Formula  System  Theory  Remark  A_iso(⁶⁹Ga) [MHz]  ⁶⁹Ga hyperfine tensor principal component with the smallest absolute value [MHz]  Intermediate-magnitude principal value of the ⁶⁹Ga hyperfine tensor [MHz]  Principal ⁶⁹Ga hyperfine coupling constant of largest magnitude [MHz]
Ga2O3 with an amorphous structure  Ga atom (neighbours O at 1.84, 1.89, 1.90 and 1.90 Å; nearest metal Ga at 3.18 Å; 4.49 Å from the defect) at an O vacancy (charge +1; the missing O was bonded to 4 Ga; nearest metals Ga at 1.8 Å, Ga at 2.2 Å, Ga at 2.2 Å, Ga at 2.3 Å and Ga at 3.4 Å)  LAK on r2SCAN geometries  not checked against measurements; a learned potential made the glass; the isotropic part lacks core polarization; this form is never the stable one in HSE06  32.2  30.5  31.0  35.2
InGaZnO4 with an amorphous structure  Ga atom (neighbours O at 1.78, 1.81 and 1.90 Å; nearest metal Zn at 2.77 Å; 1.73 Å from the defect) with the most spin in its sphere at an O vacancy (charge +1; the missing O was bonded to 2 Ga and 1 Zn; nearest metals Ga at 1.7 Å, Ga at 1.8 Å, Zn at 2.0 Å, In at 3.7 Å and Zn at 3.8 Å)  r2SCAN  not checked against measurements; a learned potential made the glass; this method's Ga and In couplings were 30 to 70% too small in two measured radicals; the isotropic part lacks core polarization; this form is never the stable one in HSE06  1085  1032  1034  1189
amorphous Ga-Zn oxide (Ga:Zn = 1:1)  Ga atom (neighbours O at 1.82, 1.83, 1.92 and 1.92 Å; nearest metal Zn at 2.84 Å; 7.72 Å from the defect) at an O vacancy holding one H (charge 0; as H on metal; the missing O was bonded to 2 Ga and 2 Zn; nearest metals Zn at 1.9 Å, Zn at 2.0 Å, Ga at 2.4 Å, Ga at 2.4 Å and Zn at 3.1 Å)  LAK on r2SCAN geometries  not checked against measurements; a learned potential made the glass; the isotropic part lacks core polarization; this form is never the stable one in HSE06  53.3  51.8  52.0  56.3
a-In-Ga-O (cation ratio In:Ga = 1:5)  Ga atom (neighbours O at 1.82, 1.88, 1.90, 1.91 and 2.34 Å; nearest metal Ga at 2.77 Å; 4.6 Å from the defect) at an O vacancy (charge +1; the missing O was bonded to 3 Ga; nearest metals Ga at 1.8 Å, Ga at 1.8 Å, Ga at 2.1 Å, Ga at 3.6 Å and Ga at 3.7 Å)  r2SCAN  not checked against measurements; a learned potential made the glass; this method's Ga and In couplings were 30 to 70% too small in two measured radicals; the isotropic part lacks core polarization; this form is never the stable one in HSE06  119  116  116  123
amorphous Ga-Zn oxide (Ga:Zn = 5:1)  Ga atom (neighbours O at 1.83, 1.84 and 1.92 Å; H at 1.55 Å; nearest metal Ga at 3.03 Å; 1.55 Å from the defect) at an O vacancy holding one H (charge 0; as H on metal; the missing O was bonded to 3 Ga; nearest metals Ga at 1.9 Å, Ga at 1.9 Å, Ga at 2.0 Å, Ga at 3.6 Å and Zn at 3.7 Å)  r2SCAN  not checked against measurements; a learned potential made the glass; this method's Ga and In couplings were 30 to 70% too small in two measured radicals; the isotropic part lacks core polarization; this form is never the stable one in HSE06  202  189  191  225